Simulation summary

formula, system, theory, remark, Mayer bond index of the additional C–Si bond joining the two reactants, net charge of the first reactant fragment from Hirshfeld population analysis [e]
the transition state of the gas-phase reaction HfCpCl3 + cyclo[OSiH2OSiH2OSiH2] → Hf(OSiH2OSiH2OSiH2(cyclo[CHCHCHCHCH]))Cl3, singlet path; second reactant: a molecular model of a siloxane ring of three Si; surface modeled: silica, ωB97X-D3(BJ), "another of the model's groups binds in the highest saddle, which may lie too low", 0.34, -0.03